{"formula": "Ca2NiAu", "sg": "Amm2, orthorhombic", "case": "compare: mixture", "xc": "BEEF-vdW", "BEEF-vdW formation energy [eV atom⁻¹]": -0.481, "σ(ΔE_f) over the BEEF-vdW ensemble [eV atom⁻¹]": 0.187, "uncertainty in the energy above the competing-phase mixture [meV atom⁻¹]": 37, "fraction of ensemble samples in which its formation from the competing phases is energetically favourable [%]": 8}
{"formula": "Na4Pt7Ga6", "sg": "Im-3m, cubic", "case": "compare: mixture", "xc": "BEEF-vdW", "BEEF-vdW formation energy [eV atom⁻¹]": -0.513, "σ(ΔE_f) over the BEEF-vdW ensemble [eV atom⁻¹]": 0.099, "uncertainty in the energy above the competing-phase mixture [meV atom⁻¹]": 52, "fraction of ensemble samples in which its formation from the competing phases is energetically favourable [%]": 25}
{"formula": "Ta4Os", "sg": "I4/m", "case": "compare: mixture", "xc": "BEEF-vdW", "BEEF-vdW formation energy [eV atom⁻¹]": -0.244, "σ(ΔE_f) over the BEEF-vdW ensemble [eV atom⁻¹]": 0.015, "uncertainty in the energy above the competing-phase mixture [meV atom⁻¹]": 39, "fraction of ensemble samples in which its formation from the competing phases is energetically favourable [%]": 40}
{"formula": "CaOs2B2", "sg": "Fddd, orthorhombic", "case": "compare: mixture", "xc": "BEEF-vdW", "BEEF-vdW formation energy [eV atom⁻¹]": -0.218, "σ(ΔE_f) over the BEEF-vdW ensemble [eV atom⁻¹]": 0.148, "uncertainty in the energy above the competing-phase mixture [meV atom⁻¹]": 65, "fraction of ensemble samples in which its formation from the competing phases is energetically favourable [%]": 19}